BaRhSb (space group P213, No. 198) | r2SCAN+rVV10 | absorption of a small sphere in water (400 to 700 nm): 24 μm²/μm³ | absorption of a small sphere in water (700 to 1350 nm): 6.4 μm²/μm³
Ca6Ag5Sb (space group Immm) | DFT-r2SCAN | absorption of a small sphere in water (400 to 700 nm): 33 μm²/μm³ | absorption of a small sphere in water (700 to 1350 nm): 8.1 μm²/μm³